DFT results

Calculations on one Cl atom replacing one O atom in a-InGaZnO4 at a reduced density of 5.53 g/cm³ (O position, pre-defect bond distances (Å): 2.07 (Zn), 2.09 (In), 2.15 (In), 2.17 (Zn)) with HSE06 (remark: a learned potential made the glass; not checked against measurements; one site in one model) yield a (+/-) CTL below the CBM of -0.41 eV.